{"compound": "amorphous In-Ga-Zn oxide (In:Ga:Zn = 1:2:1)", "system": "O atom (bonded to 1 In, 1 Ga and 1 Zn; 3.23 Å from the defect) at interstitial H (charge -1; as a hydroxyl; nearest metals Ga at 2.5 Å, Ga at 2.6 Å, Ga at 2.9 Å, Ga at 3.0 Å and Zn at 3.2 Å)", "method": "r²SCAN", "remark": "such values missed their lab check; a learned potential made the glass; metals trap two of the electrons, and in HSE06 such forms are almost never as stable as charge +1", "quadrupole coupling C_Q of ¹⁷O [MHz]": 4.65, "field-gradient asymmetry η": 0.41}
{"compound": "the reaction H2O* + O* → 2 OH* on Mo(110)", "method": "rev-vdW-DF2", "O-H distance in the transition state (breaking bond) [Å]": 1.19, "H-O distance in the transition state (forming bond) [Å]": 1.23, "magnitude of the transition state's imaginary frequency (rigid slab) [cm-1]": 926, "net Bader charge on the adsorbate in the transition state [e]": -1.17, "zero-point correction to the forward barrier [eV]": -0.09}